La3Au (space group Pnma) was studied in DFT-r2SCAN, where its net spin moment equals 0.1 μB per atom.

Within r2SCAN+rVV10, orthorhombic CsH2I (space group Pmmn) is found to have an average electron effective mass of 1.00 m_e.

Within r2SCAN+rVV10, Cs2Se (space group Pnma) is found to have an average Cs Bader charge of 0.73 e and an average Se Bader charge of -1.46 e.

trigonal CaYPuO6 (space group P-31c) was studied in r2SCAN+U, where its Y 4d PDOS per atom integrated over occupied states equals 1.1, its centre of gravity of the occupied Y 4d states with respect to the top of the valence band equals -2.24 eV, its Pu 6d PDOS per atom integrated over occupied states equals 1.6, its centre of gravity of the occupied Pu 6d states with respect to the top of the valence band equals -3.16 eV, its Pu 5f PDOS per atom integrated over occupied states equals 4.7 and its centre of gravity of the occupied Pu 5f states with respect to the top of the valence band equals -1.75 eV.

KInGe2O6 (space group C2/c) was studied in DFT-r2SCAN, where its enthalpy of formation equals -1.9 eV/atom.

Within DFT-r2SCAN, Y2Sc3Sn4 (space group P21/c) is found to have an incompressibility of 73 GPa.

orthorhombic SrLaNiO4 (space group Cmcm) was studied in r2SCAN+U, where its μ_Ni equals 1.18 μB.

Within r2SCAN+rVV10, TbDyNBrCl2 (space group C2/m) is found to have a me* along b of 0.75 m_e, an effective mass of electrons in the [10−1] direction of 1.1 m_e and an electron m* at 24° relative to the a–b plane normal of 2.3 m_e.

Within DFT-r2SCAN, MnNi5 (space group P-62m) is found to have an ε1 at 633 nm of -11 and an imaginary part of the relative permittivity at 633 nm of 22.

monoclinic ZnFeO(PO4) (space group Cc) was studied in r2SCAN+U, where its me* along b equals 46 m_e and its effective mass of electrons in the [101] direction equals 50 m_e.

Within DFT-r2SCAN, tetragonal Y2TiPt3Ga4 (space group P-4m2) is found to have a plasma frequency ωp of 4.14 eV, an rms Fermi velocity ⟨v_F²⟩^(1/2) of 4.37 ×10⁵ m/s, a figure of merit ρ0λ of 13.9 ×10⁻¹⁶ Ω m², a minimum plasma frequency of 3.01 eV, a ħω_p (max) of 4.60 eV and a ρ0λ along the best axis of 11.8 ×10⁻¹⁶ Ω m².

tetragonal LaAuIn2 (space group I4/mmm) was studied in DFT-r2SCAN, where its cell volume per atom equals 26 A^3/atom.

triclinic C12H21N2NaS (space group P-1) was studied in r2SCAN+rVV10, where its average Na Bader charge equals 0.87 e, its average C Bader charge equals 0.12 e, its average N Bader charge equals -1.10 e, its average H Bader charge equals 0.02 e and its average S Bader charge equals -0.55 e.

monoclinic KAm(NH2)4 (space group C2/c) was studied in r2SCAN shifted to the HSE06 gap, where its long-wavelength limit of the optical refractive index n∞ equals 1.69, its ε∞ equals 2.87, its real part of the complex refractive index at 589 nm equals 1.76, its optical birefringence (λ → ∞) equals 0.111, its Δn at 589 nm equals 0.197 and its Abbe number (νd) equals 7.0.

monoclinic MnAs4 (space group C2/m) was studied in DFT-r2SCAN, where its average Mn Bader charge equals 0.90 e and its average As Bader charge equals -0.22 e.

Within r2SCAN+rVV10, triclinic C20H16Cl2N2O4Zn2 (space group P-1) is found to have an elastic constant C45 of 3.6 GPa, an elastic constant C46 of -2.8 GPa and an elastic constant C56 of -1.9 GPa.